Simulation summary

When a free pair of neutral beryllium and indium atoms (lowest-energy spin-unrestricted solution found) is calculated with scalar-relativistic r²SCAN (remark: spin-contaminated, so the true ground state's may differ), the difference between the numbers of majority- and minority-spin electrons at 2 Å is 1.

We ran scalar-relativistic r²SCAN on an isolated pair of neutral Kr and Hg atoms (lowest electronic state found, spin-unrestricted) and found that its difference between the numbers of majority- and minority-spin electrons at 1.5 Å is 0.00, its difference between the numbers of majority- and minority-spin electrons at 1.6 Å is 0.00, its difference between the numbers of majority- and minority-spin electrons at 1.8 Å is 0.00, its difference between the numbers of majority- and minority-spin electrons at 2 Å is 0.00, its difference between the numbers of majority- and minority-spin electrons at 2.2 Å is 0.00 and its difference between the numbers of majority- and minority-spin electrons at 2.4 Å is 0.00.